Sr2GdBiO6 (strontium gadolinium bismuth oxide) in P21/c, no. 14
functional: DFT (r2SCAN)
formation energy from the elements: -2.63 eV/atom

AlSn2PO6 in P-31c, no. 163
functional: r²SCAN+rVV10
formation energy from the elements: -2.19 eV/atom

CsEuInTe3 (cesium europium indium telluride) in Cmcm, no. 63
functional: DFT (PBE)
magnetic moment: 1.15 μ_B/atom

Cs3VS4 (cesium vanadium sulfide) in I-43m, no. 217
functional: DFT (PBE)
formation energy from the elements: -1.17 eV/atom

RbCuHfS3 (rubidium copper hafnium sulfide) in Cmcm, no. 63
functional: DFT (r2SCAN)
formation energy from the elements: -1.48 eV/atom

intermetallic Nb4Co7Ga4 in I-42m, no. 121
functional: DFT (r2SCAN)
formation energy from the elements: -0.30 eV/atom

Fe7RhN in I-4m2
functional: DFT (r2SCAN)
maximum local magnetic moment: 3.04 μB
μ_0M_s: 2.29 T
absolute spin polarisation at the Fermi level: 14 %
energy gain of the FM state over the most stable alternative spin configuration: 137 meV per magnetic atom

intermetallic Ca2Pb in Fm-3m, no. 225
functional: r²SCANh
electronic band gap (r2SCANh hybrid meta-GGA): 1.26 eV
experiment: Ca2Pb (Pnma): band gap = 0.45 eV (approximate)

gamma-Sr3WO6
functional: hybrid DFT (HSE06)
calculated band gap: 4.57 eV

SrHgCdF6 (strontium mercury cadmium fluoride) in P-6, no. 174
functional: the RPA on the volume (on PBEsol's orbitals)
V_RPA: 12.92 Å³ per atom

intermetallic TiCuZn2 in Fm-3m, no. 225
functional: DFT (r2SCAN)
cell volume per atom: 13.6 Å³ per atom

Ba2SrV2O8 (barium strontium vanadium oxide) in R3m, no. 160
functional: r²SCAN+rVV10
ρ_calc: 5.04 g/cm3
E_hull (compound itself excluded from the hull): 9 meV/atom
E_coh per atom: 6.19 eV/atom